DFT results

Crystal & Symmetry & Method & Remark & Theoretical optical gap by G0W0 and the Bethe-Salpeter equation [eV] \\
\hline
Ruddlesden-Popper Ba2SnO4 & - & G0W0 with the Bethe-Salpeter equation (from r2SCAN) & estimated for the indirect exciton, with the direct one at 4.91 eV & 4.54 \\
cristobalite-type BPO4 & I-4 & G0W0 with the Bethe-Salpeter equation (from r2SCAN) & estimated for the indirect exciton, with the direct one at 10.22 eV & 9.95 \\